Within DFT-HSE06, a pair made of a N-for-As substitution and a Sn-for-Ga substitution in zinc-blende gallium arsenide in F-43m, No. 216 (charge 0, spin 1/2, about C3v symmetry, nucleus: As with 3 Ga at 2.45 to 2.46 Å and 1 Sn at 2.67 Å, 4.31 Å from the atom with the most spin, mean of 3 alike) (remark: the isotropic part lacks core polarization; in a test radical the isotropic part was over 25% off the all-electron value) is found to have an isotropic part of the ⁷⁵As hyperfine interaction of 138 MHz and a ⁷⁵As dipolar hyperfine coupling A_dip (A∥ = A_iso + 2A_dip) of 25.9 MHz.